First-principles data

According to DFT (PBE), orthorhombic ZrSc₂As₂S₂ (Pmmm) (under biaxial strain of +3% in the (010) plane) has a DOS within ~0.2 eV of EF of 0.407 states/eV per atom. According to PBE+D3(BJ), rhombohedral BiSb₃Se₃Te₃ (R3m) (under biaxial strain of +0.8% in the (001) plane) (remark: doubtful: the gap is so narrow that the bands may be crossed or inverted) has a calculated band gap of 0.10 eV.